DFT results

When an O atom (of a hydroxyl; neighbours Zn at 1.93 Å (which has 4 O), Ga at 1.96 Å (6 O); H at 0.992 Å; 0.99 Å from the defect) at interstitial H (charge -1; as a hydroxyl; nearest metals Zn at 2.2 Å, Ga at 2.2 Å, Ga at 2.6 Å, Zn at 2.8 Å and In at 3.1 Å) in InGaZnO4 (amorphous) is calculated with HSE06 on r2SCAN geometries (remark: such values missed their lab check; a learned potential made the glass; metals trap two of the electrons, and in HSE06 such forms are almost never as stable as charge +1; includes a lasting rearrangement of the glass; the sign means little, as η is near 1), the C_Q (e²qQ/h) of ¹⁷O is -4.61 MHz and the asymmetry parameter η of the electric field gradient tensor is 0.95.